formula, space group, case, method, remark, result
PtPdNi₂, R3m, "(112̄0) slab, film thickness 5.3 Å", PBEsol, -, specific surface energy 2.20 J/m^2
FeGa₂Al₆, P6̄2m, -, SevenNet-l3i5 (machine-learned potential), -, formation energy -0.18 eV per atom
Sr2Ir2Si, C2/c, "(010) surface, 9.2 Å film", v2-sregTM, -, average DOS within approximately ±0.2 eV of the Fermi level 0.630 states/eV per atom
YMnVSi₂, I4̄m2, -, PBEsol, doubtful, lowest q = 0 optical phonon frequency ν_opt (minus sign if imaginary) 124.6 cm⁻¹